Calculated properties

Crystal	Method	Remark	Result
missing oxygen atom in amorphous Ga-Zn oxide with an Ga-to-Zn atomic ratio of 1:5	DD-PBE0	a learned potential made the glass; not checked against measurements; in r2SCAN it would probably ionise first at most sites; a larger cell would probably lower r2SCAN's barrier at most sites	σ$_{sites}$ of the minimum single-hop vacancy hopping barrier, q = 0 0.51 eV
interstitial oxygen in amorphous indium gallium zinc oxide (In:Ga:Zn = 1:1:4)	HSE06 (relaxed in HSE06)	a learned potential made the glass; not checked against measurements; it may sooner change its charge at most sites; a lower hop is often missed	standard deviation over sites of the lowest single-hop barrier (charge 0, the O-O bond passes to another pair of O) 0.34 eV
H-occupied O vacancy in amorphous In-Sn oxide with In:Sn = 5:1	r2SCAN	a learned potential made the glass; not checked against measurements; in r2SCAN it would probably ionise first at most sites	σ of the lowest single-hop E$_m$ over sites (H transfer from metal to metal, charge +1) 0.51 eV
interstitial chlorine in amorphous indium gallium zinc oxide (In:Ga:Zn = 1:3:2)	r2SCAN	a learned potential made the glass; not checked against measurements; a lower hop is often missed; one hop doesn't show how mobile it is	standard deviation over sites of the lowest single-hop barrier for Cl migration, charge -1 0.72 eV
interstitial fluorine in amorphous indium gallium zinc oxide (In:Ga:Zn = 2:3:1)	HSE06	a learned potential made the glass; not checked against measurements; a lower hop is often missed; one hop doesn't show how mobile it is	standard deviation over sites of the lowest single-hop barrier for F migration, charge -1 0.38 eV
F_O defect in amorphous InGaZnO$_4$ with a low mass density of 5.53 g cm⁻³	r2SCAN	a learned potential made the glass; not checked against measurements; a lower hop is often missed; one hop doesn't show how mobile it is; the sites that gave a value needn't be typical	standard deviation over sites of the lowest single-hop barrier for F migration, charge +1 0.51 eV
one Cl atom replacing one O atom in amorphous In-Zn oxide (In:Zn atomic ratio 5:1)	HSE06	a learned potential made the glass; not checked against measurements; a lower hop is often missed; one hop doesn't show how mobile it is	standard deviation over sites of the lowest single-hop barrier for Cl migration, charge +1 0.72 eV
an O vacancy holding one H in amorphous In-Sc oxide (In:Sc = 5:1)	HSE06 (relaxed in HSE06)	a learned potential made the glass; not checked against measurements; in r2SCAN it would probably ionise first at some sites	SD over sites of the lowest one-hop barrier from H on a metal to a hydroxyl, charge state +1 0.29 eV
missing oxygen atom in amorphous In-Mg oxide with an In-to-Mg atomic ratio of 5:1	r2SCAN	a learned potential made the glass; not checked against measurements	σ$_{sites}$ of the minimum single-hop vacancy hopping barrier, q = +2 0.25 eV
H_i defect in amorphous In-Sb oxide, cation ratio In:Sb = 5:1	HISS	a learned potential made the glass; not checked against measurements; in r2SCAN it would probably ionise first at some sites	σ of the lowest single-hop E$_m$ over sites (H transfer from metal to metal, charge -1) 0.17 eV